Task: estimate the DFT (r2SCAN) result for CrAl2 in I4/mmm (no spin).
Answer: volumetric mass density 4.31 g/cc, cohesive energy Ec 3.46 eV/atom and density of states at the Fermi level 1.23 per eV per atom

Q: What does DFT (r2SCAN) give for FrCuF3 in C2/c, No. 15?
A: The volume per atom is 19.0 Å³/atom.

Q: What does r2SCAN+rVV10 give for strontium hexafluorosilicate (SrSiF6) in R-3m, No. 166?
A: The volume per atom is 11.4 Å³/atom.

Task: estimate the DFT (r2SCAN) result for Cr2Te3 in P-31c.
Answer: calculated electronic band gap 0.00 eV